First-principles data

compound & space group & system & method & remark & result \\
\hline
LaOs4B4 & P42/n & r2SCAN structure & HSE06 + Boltzmann transport with a constant relaxation time & the same calculation in r2SCAN missed its lab check on Hall coefficients for a constant mean free path & weak-field ordinary Hall coefficient at 295 K with the magnetic field along the a axis 5.44 ×10⁻¹⁰ m³/C; low-field ordinary Hall coefficient R$_H$ at 295 K for B ∥ c 4.82 ×10⁻¹⁰ m³/C; ordinary Hall effect (OHE) coefficient averaged over orientations at 295 K (weak field, negative for electrons) 5.23 ×10⁻¹⁰ m³/C \\
Sr$_2$Bi$_3$ & Pnna, orthorhombic & r²SCAN geometry, cell setting with c < b < a & HSE06 + Boltzmann transport with a constant relaxation time & the same calculation in r2SCAN missed its lab check on Hall coefficients for a constant mean free path; without dispersion, so weakly bound layers or chains may lie too far apart; so anisotropic that a polycrystal's value can lie far from the mean & weak-field ordinary Hall coefficient at 295 K with the magnetic field along the a axis 3.32 ×10⁻¹⁰ m³/C; ordinary low-field Hall coefficient R$_H$ for B ∥ b at 295 K (negative for electrons) -13.8 ×10⁻¹⁰ m³/C; low-field ordinary Hall coefficient R$_H$ at 295 K for B ∥ c -11.8 ×10⁻¹⁰ m³/C; ordinary Hall effect (OHE) coefficient averaged over orientations at 295 K (weak field, negative for electrons) -7.43 ×10⁻¹⁰ m³/C \\
orthorhombic dimolybdenum carbide & - & r2SCAN-relaxed structure, a < c < b & r2SCAN + SOC + Boltzmann transport with a constant relaxation time & the same calculation in r2SCAN missed its lab check on Hall coefficients for a constant mean free path & weak-field ordinary Hall coefficient at 295 K with the magnetic field along the a axis -3.73 ×10⁻¹⁰ m³/C; ordinary low-field Hall coefficient R$_H$ for B ∥ b at 295 K (negative for electrons) -0.144 ×10⁻¹⁰ m³/C; low-field ordinary Hall coefficient R$_H$ at 295 K for B ∥ c -3.03 ×10⁻¹⁰ m³/C; ordinary Hall effect (OHE) coefficient averaged over orientations at 295 K (weak field, negative for electrons) -2.30 ×10⁻¹⁰ m³/C \\
ZrAuGa & P-6m2, hexagonal & at the r2SCAN equilibrium geometry & HSE06 + Boltzmann transport with a constant mean free path & the same calculation in r2SCAN missed its lab check; the mean Hall coefficient's sign depends on the scattering that is assumed & weak-field ordinary Hall coefficient at 295 K with the magnetic field along the a axis -25.8 ×10⁻¹⁰ m³/C; low-field ordinary Hall coefficient R$_H$ at 295 K for B ∥ c 27.3 ×10⁻¹⁰ m³/C; ordinary Hall effect (OHE) coefficient averaged over orientations at 295 K (weak field, negative for electrons) -8.13 ×10⁻¹⁰ m³/C \\
ZrIn$_3$ & I4/mmm, tetragonal & at the r2SCAN equilibrium geometry & PBEsol + Boltzmann transport with a constant mean free path & the same calculation in r2SCAN missed its lab check; so anisotropic that a polycrystal's value can lie far from the mean & weak-field ordinary Hall coefficient at 295 K with the magnetic field along the a axis -1.67 ×10⁻¹⁰ m³/C; low-field ordinary Hall coefficient R$_H$ at 295 K for B ∥ c -0.698 ×10⁻¹⁰ m³/C; ordinary Hall effect (OHE) coefficient averaged over orientations at 295 K (weak field, negative for electrons) -1.35 ×10⁻¹⁰ m³/C \\
D019 Mg$_3$Cd & - & at the r2SCAN equilibrium geometry & HSE06 + Boltzmann transport with a constant relaxation time & the same calculation in r2SCAN missed its lab check on Hall coefficients for a constant mean free path & weak-field ordinary Hall coefficient at 295 K with the magnetic field along the a axis 2.21 ×10⁻¹⁰ m³/C; low-field ordinary Hall coefficient R$_H$ at 295 K for B ∥ c 1.28 ×10⁻¹⁰ m³/C; ordinary Hall effect (OHE) coefficient averaged over orientations at 295 K (weak field, negative for electrons) 1.90 ×10⁻¹⁰ m³/C \\
Y3Rh3Ga8 & Immm & r2SCAN structure, axes a < b < c & PBEsol + Boltzmann transport with a constant relaxation time & the same calculation in r2SCAN missed its lab check on Hall coefficients for a constant mean free path; the mean Hall coefficient's sign depends on the scattering that is assumed & weak-field ordinary Hall coefficient at 295 K with the magnetic field along the a axis -6.48 ×10⁻¹⁰ m³/C; ordinary low-field Hall coefficient R$_H$ for B ∥ b at 295 K (negative for electrons) -0.997 ×10⁻¹⁰ m³/C; low-field ordinary Hall coefficient R$_H$ at 295 K for B ∥ c 0.036 ×10⁻¹⁰ m³/C; ordinary Hall effect (OHE) coefficient averaged over orientations at 295 K (weak field, negative for electrons) -2.48 ×10⁻¹⁰ m³/C \\
W3NiB3 & Cmcm & r2SCAN structure, axes a < b < c & PBEsol + Boltzmann transport with a constant relaxation time & the same calculation in r2SCAN missed its lab check on Hall coefficients for a constant mean free path & weak-field ordinary Hall coefficient at 295 K with the magnetic field along the a axis -3.42 ×10⁻¹⁰ m³/C; ordinary low-field Hall coefficient R$_H$ for B ∥ b at 295 K (negative for electrons) -2.04 ×10⁻¹⁰ m³/C; low-field ordinary Hall coefficient R$_H$ at 295 K for B ∥ c -3.92 ×10⁻¹⁰ m³/C; ordinary Hall effect (OHE) coefficient averaged over orientations at 295 K (weak field, negative for electrons) -3.13 ×10⁻¹⁰ m³/C \\
Li2AuSn2 & I41/amd & r2SCAN structure & PBEsol + Boltzmann transport with a constant relaxation time & the same calculation in r2SCAN missed its lab check on Hall coefficients for a constant mean free path & weak-field ordinary Hall coefficient at 295 K with the magnetic field along the a axis 4.11 ×10⁻¹⁰ m³/C; low-field ordinary Hall coefficient R$_H$ at 295 K for B ∥ c 1.46 ×10⁻¹⁰ m³/C; ordinary Hall effect (OHE) coefficient averaged over orientations at 295 K (weak field, negative for electrons) 3.23 ×10⁻¹⁰ m³/C \\
NaCu4Sb2 & R-3m & r2SCAN structure & PBEsol + Boltzmann transport with a constant relaxation time & the same calculation in r2SCAN missed its lab check on Hall coefficients for a constant mean free path; the mean Hall coefficient's sign depends on the scattering that is assumed; so anisotropic that a polycrystal's value can lie far from the mean; numerically unsure, as it hardly conducts in one direction & weak-field ordinary Hall coefficient at 295 K with the magnetic field along the a axis -4.71 ×10⁻¹⁰ m³/C; low-field ordinary Hall coefficient R$_H$ at 295 K for B ∥ c 3.44 ×10⁻¹⁰ m³/C; ordinary Hall effect (OHE) coefficient averaged over orientations at 295 K (weak field, negative for electrons) -1.99 ×10⁻¹⁰ m³/C \\
Ca$_2$Ni$_{12}$As$_7$ & P-6, hexagonal & at the r2SCAN equilibrium geometry & PBEsol + Boltzmann transport with a constant relaxation time & the same calculation in r2SCAN missed its lab check on Hall coefficients for a constant mean free path; the mean Hall coefficient's sign depends on the scattering that is assumed; so anisotropic that a polycrystal's value can lie far from the mean & weak-field ordinary Hall coefficient at 295 K with the magnetic field along the a axis 2.15 ×10⁻¹⁰ m³/C; low-field ordinary Hall coefficient R$_H$ at 295 K for B ∥ c -4.04 ×10⁻¹⁰ m³/C; ordinary Hall effect (OHE) coefficient averaged over orientations at 295 K (weak field, negative for electrons) 0.086 ×10⁻¹⁰ m³/C \\
YCd$_3$ & Fm-3m, cubic & at the r2SCAN equilibrium geometry & LAK + Boltzmann transport with a constant mean free path & the same calculation in r2SCAN missed its lab check & initial slope dρ_H/dB of the ordinary Hall resistivity at 295 K (negative if electron-like) -3.95 ×10⁻¹⁰ m³/C \\